Computed values

We ran r2SCAN on r2SCAN+rVV10 geometries on a surface Si atom (bonded to O and 2 C, and to O of the adsorbate; 1.3 Å below the adsorbate-free surface's top heavy atom) beside reacted O2 (turned into CH3O2 (with CH3 from the slab, on Si)) on amorphous SiO2 terminated with 2.1 OSiMe3 and 2.1 OH per nm² (coverage 0.69 per nm²) (remark: one small patch, and a learned potential made the glass; the surface is metastable, as it has a lower form; other products may be lower) and found that its ground-state QTAIM charge of Si is 3.00 e and its Bader charge on Si in the core-hole state, including the charge of the hole is 2.54 e.
When a surface Si atom (bonded to N and 2 Si, and to F of the adsorbate; 1.6 Å below the adsorbate-free surface's top heavy atom) beside reacted XeF2 (split into Xe (with no bond to the surface) and 2 × F (on Si)) on dimerized Si(100) (2×1) fully covered by NH2/H pairs, one per dimer, with the NH2 groups in line along one side of the row (coverage 0.85 per nm²) is calculated with r2SCAN on r2SCAN+rVV10 geometries (remark: other products may be lower), the ground-state QTAIM charge of Si is 1.52 e and the Bader charge on Si in the core-hole state, including the charge of the hole is 0.79 e.
We ran r2SCAN on r2SCAN+rVV10 geometries on a surface Si atom (bonded to 4 Ti and 2 Si, and to C of the adsorbate; level with the adsorbate-free surface's top heavy atom; one of 2 alike) beside reacted CF2 (split into CF (on Si and Ti) and F (on Ti)) on clean (001) face of TiSi2 in the C54 structure (coverage 0.64 per nm²) (remark: the thin slab distorts; the surface is metastable, as it has a lower form; other products may be lower) and found that its ground-state QTAIM charge of Si is 0.30 e and its Bader charge on Si in the core-hole state, including the charge of the hole is -0.35 e.
We ran r2SCAN on r2SCAN+rVV10 geometries on a surface Si atom (bonded to 3 Co and 2 Si, and to Cl of the adsorbate; level with the adsorbate-free surface's top heavy atom) beside intact adsorbed MoOCl4 on (111)-oriented CoSi2 with a bare surface ending in the atomic planes Si, Co, Si (coverage 0.91 per nm²) (remark: partly dissociated, with a bond stretched by over 18%; at best metastable, as a reacted form is lower) and found that its ground-state QTAIM charge of Si is 0.86 e and its Bader charge on Si in the core-hole state, including the charge of the hole is -0.04 e.